Calculated properties

* S-site-doped 2H-WS<sub>2</sub> (P63/mmc) with an atomic ratio F/(S + F) of 1% (3.7×10²⁰ cm⁻³), bulk layered crystal, periodic array of neutral dopants, at the undoped r2SCAN+rVV10 lattice, site symmetry m, no spin-orbit coupling: TASK on r2SCAN+rVV10 geometries (remark: not checked against measurements; another form is close in energy, and other methods may prefer it) F-projected weight of the conduction-band edge 1.4 %, minority-minus-majority spin splitting of the conduction band minimum (CBM) -0.011 eV